germanium-doped 2H-MoSe2 (P63/mmc) at a doping level of 6.7×10²⁰ atoms/cm³ (2.08% Se-site substitution), neutral dopants periodically arranged in the layered bulk, cell fixed to the undoped r2SCAN+rVV10 one, spin-orbit interaction omitted
functional: LAK on r2SCAN+rVV10 geometries
remark: not checked against measurements
shift of the conduction band edge on doping (aligned at the host's cores): 0.018 eV
spectral weight kept by the conduction band edge: 96 %
share of the conduction band edge on Ge: 0.1 %

SiGe (F-43m) with Mg replacing 1.56% of the Si atoms (3.7×10²⁰ cm⁻³), ordered alloy supercell, periodic charge-neutral doping, pristine r2SCAN lattice constants, SOC not included
functional: DFT-r2SCAN
remark: not checked against measurements; its carriers are neither clearly free nor bound
shift of the conduction band edge on doping (aligned at the host's cores): 0.036 eV
spectral weight kept by the conduction band edge: 98 %
share of the conduction band edge on Mg: 0.2 %
spin splitting of the conduction band edge (minority minus majority): 0.001 eV

Zn2SnO4 (P4122) with Ga on 12.5% of the Zn sites (3.1×10²¹ cm⁻³), periodic array of neutral dopants, site beside 6 O, at the undoped r2SCAN lattice, site symmetry 2, no spin-orbit coupling
functional: HSE06 on r2SCAN geometries
remark: not checked against measurements; another form is close in energy, and other methods may prefer it
shift of the conduction band edge on doping (aligned at the host's cores): -0.509 eV
spectral weight kept by the conduction band edge: 98 %
share of the conduction band edge on Ga: 4.9 %

cubic BN (F-43m) with Zn on 6.25% of the B sites (5.3×10²¹ cm⁻³), periodic array of neutral dopants, at the undoped r2SCAN lattice, no spin-orbit coupling
functional: TASK on r2SCAN geometries
remark: not checked against measurements; its carriers are neither clearly free nor bound
shift of the conduction band edge on doping (aligned at the host's cores): 0.253 eV
spectral weight kept by the conduction band edge: 92 %
share of the conduction band edge on Zn: 9.8 %

Fd-3m silicon host with cadmium impurities at 3.12% occupancy of the Si site (1.5×10²¹ cm⁻³), neutral dopants arranged periodically, fixed undoped r2SCAN cell, without spin-orbit interaction
functional: LAK on r2SCAN geometries
remark: not checked against measurements; its carriers are neither clearly free nor bound
shift of the conduction band edge on doping (aligned at the host's cores): 0.167 eV
spectral weight kept by the conduction band edge: 94 %
share of the conduction band edge on Cd: 3.1 %

3C-SiC crystal (F-43m) with 1.5×10²¹ zinc atoms per cubic centimeter incorporated on 3.12% of its silicon sites, neutral dopants arranged periodically, fixed undoped r2SCAN cell, without spin-orbit interaction
functional: TASK on r2SCAN geometries
remark: not checked against measurements; its carriers are neither clearly free nor bound
shift of the conduction band edge on doping (aligned at the host's cores): 0.165 eV
spectral weight kept by the conduction band edge: 96 %
share of the conduction band edge on Zn: 2.6 %
spin splitting of the conduction band edge (minority minus majority): 0.010 eV

SiGe (F-43m) with Mg replacing 3.12% of the Si atoms (7.3×10²⁰ cm⁻³), ordered alloy supercell, periodic charge-neutral doping, pristine r2SCAN lattice constants, SOC not included
functional: LAK on r2SCAN geometries
remark: not checked against measurements; its carriers are neither clearly free nor bound
shift of the conduction band edge on doping (aligned at the host's cores): 0.067 eV
spectral weight kept by the conduction band edge: 97 %
share of the conduction band edge on Mg: 0.3 %
spin splitting of the conduction band edge (minority minus majority): 0.013 eV

W-doped Zn2SnO4 (P4122), 12.5% W_Zn, 3.1×10²¹ cm⁻³, neutral dopant in a periodic supercell, site coordinated by 6 O, undoped r2SCAN lattice parameters, site symmetry 2, without SOC
functional: TASK on r2SCAN geometries
remark: not checked against measurements
shift of the conduction band edge on doping (aligned at the host's cores): -0.171 eV
spectral weight kept by the conduction band edge: 64 %
share of the conduction band edge on W: 17 %
spin splitting of the conduction band edge (minority minus majority): 0.103 eV

3C-SiC (F-43m) with Zn on 3.12% of the C sites (1.5×10²¹ cm⁻³), periodic array of neutral dopants, at the undoped r2SCAN lattice, no spin-orbit coupling
functional: DFT-r2SCAN
remark: not checked against measurements
shift of the conduction band edge on doping (aligned at the host's cores): 0.097 eV
spectral weight kept by the conduction band edge: 95 %
share of the conduction band edge on Zn: 3.7 %
spin splitting of the conduction band edge (minority minus majority): 0.036 eV

zirconium-doped 2H-WSe2 (P63/mmc) at a doping level of 6.7×10²⁰ atoms/cm³ (4.17% W-site substitution), neutral dopants periodically arranged in the layered bulk, cell fixed to the undoped r2SCAN+rVV10 one, spin-orbit interaction omitted
functional: HSE06 on r2SCAN+rVV10 geometries
remark: not checked against measurements; its carriers are neither clearly free nor bound
shift of the conduction band edge on doping (aligned at the host's cores): 0.049 eV
spectral weight kept by the conduction band edge: 96 %
share of the conduction band edge on Zr: 0.5 %